Calculated properties

crystal & symmetry & system & functional & ionization energy [eV] \\
\hline
Sr3GaN3(0001) surface & P63/m, #176 & 5.4 Å thick film & DFT (PBEsol) & 3.4 \\